Rh on Ba's site in rhombohedral BaTiO3 [R3m] was studied in HSE, where its distance between Rh and its nearest neighbor O in the +3 charge state equals 1.86 Å, its displacement of Rh from the lattice site in charge state +3 equals 1.05 Å, its distance between Rh and its nearest neighbor O in the +2 charge state equals 1.89 Å, its displacement of Rh from the lattice site in charge state +2 equals 1.01 Å, its distance between Rh and its nearest neighbor O in the +1 charge state equals 1.90 Å and its displacement of Rh from the lattice site in charge state +1 equals 1.00 Å.
Within HSE, Rh on Al's site in MgAl2O4 spinel [Fd-3m] (remark: this charge state isn't settled) is found to have a distance between Rh and its nearest neighbor O in the -1 charge state of 2.07 Å, a displacement of Rh from the lattice site in charge state -1 of 0.00 Å, a distance between Rh and its nearest neighbor O in the -2 charge state of 2.09 Å and a displacement of Rh from the lattice site in charge state -2 of 0.01 Å.